Calculated properties

With r2SCAN meta-GGA, we obtain for H on P's site in zinc-blende BP (F-43m) (charge +2, H relaxed off the site) a minimum hydrogen–boron separation within the combined coordination environment of H and its starting site of 1.25 Å, a H–B stretching force constant for the nearest B among the neighbors of H and of its initial site of 14.0 eV/Å², a H–B distance for the 2nd to 4th nearest B atoms among the neighbors of H and of its initial site of 2.64 Å and a radial force constant for the 2nd to 4th shortest H–B contacts (counting B atoms neighbouring H or its unrelaxed site) of -0.4 eV/Å².